Computed values

3C-SiC (space group F$\bar{4}$3m) by GFN1-xTB (tight binding) -> energy relative to the P3m1 phase -18.95 meV atom⁻¹